Simulation summary

1. free-standing HfO2 slab (parent phase: polar orthorhombic Pca21, orientation: (011), cation layers: 8), polar axis c, with 2 × (F⁻ added on the positive face and O replaced by F on the negative face) per 37 Å² cell: one-shot HSE06 on r²SCAN+rVV10 orbitals and geometries (remark: not checked against measurements; it may have no barrier to the lower form; only metastable; the k-mesh can miss a band edge) Eea relative to the bulk conduction-band edge (positively polarised face) 0.78 eV, electron affinity (EA) based on the bulk conduction band edge, on the face with negative polarisation charge 0.42 eV
2. vacuum-separated Hf0.5Zr0.5O2 (-101) slab containing 8 cation layers and constructed from the monoclinic structure (space group P21/c), Hf and Zr in alternate planes, with 3 HCl taken up on each face per 35 Å² cell: one-shot HSE06 on r²SCAN+rVV10 orbitals and geometries (remark: not checked against measurements; sensitive to the arrangement of H; the k-mesh can miss a band edge) electron affinity (EA) based on the bulk conduction band edge, averaged over the top and bottom surfaces 3.73 eV
3. unsupported 3-cation-layer ZrO2 (101) slab cleaved from the tetragonal P42/nmc phase, indexed on a 3.6 × 3.6 × 5.2 Å cell, with 4 H2O taken up on each face per 45 Å² cell: r²SCAN+rVV10 (remark: not checked against measurements; sensitive to the arrangement of H; the k-mesh can miss a band edge) electron affinity (EA) based on the bulk conduction band edge, averaged over the top and bottom surfaces 1.33 eV
4. freestanding (11-20)-oriented α-Al2O3 (corundum structure, R-3c) film 6 cation layers thick, indexed on a 4.8 × 4.8 × 13.0 Å cell, with 1 × (O replaced by 2 F) on each face per 36 Å² cell: one-shot HSE06 on r²SCAN+rVV10 orbitals and geometries (remark: not checked against measurements; the k-mesh can miss a band edge) electron affinity (EA) based on the bulk conduction band edge, averaged over the top and bottom surfaces 1.28 eV
5. 3-cation-layer rutile (P42/mnm) TiO2(001) slab in vacuum, bare, held to its symmetry: one-shot HSE06 on r²SCAN+rVV10 orbitals and geometries (remark: not checked against measurements; one-shot gaps come out too wide in this compound; keeps its phase only while its symmetry is held; the k-mesh can miss a band edge) electron affinity (EA) based on the bulk conduction band edge, averaged over the top and bottom surfaces 2.69 eV
6. a free-standing (001) film of 9 cation layers cut from rutile (P42/mnm) GeO2, bare: r²SCAN+rVV10 (remark: not checked against measurements; the k-mesh can miss a band edge) electron affinity (EA) based on the bulk conduction band edge, averaged over the top and bottom surfaces 4.65 eV
7. 6-cation-layer rutile (P42/mnm) SnO2(101) slab in vacuum, with 1 × (O added as a peroxide) on each face per 27 Å² cell: r²SCAN+rVV10 (remark: not checked against measurements; the k-mesh can miss a band edge) electron affinity (EA) based on the bulk conduction band edge, averaged over the top and bottom surfaces 6.88 eV
8. a free-standing (0001) film of 5 cation layers cut from layered hexagonal (P63/mmc) AlN, indexed on a 3.3 × 3.3 × 4.1 Å cell, bare: r²SCAN+rVV10 (remark: not checked against measurements; the k-mesh can miss a band edge) electron affinity (EA) based on the bulk conduction band edge, averaged over the top and bottom surfaces 0.96 eV
9. free-standing (0001) film of 6 cation layers cut from hexagonal (P-3m1) La2O3, indexed on a 3.9 × 3.9 × 6.1 Å cell, bare: r²SCAN+rVV10 (remark: not checked against measurements; the k-mesh can miss a band edge) electron affinity (EA) based on the bulk conduction band edge, averaged over the top and bottom surfaces 1.41 eV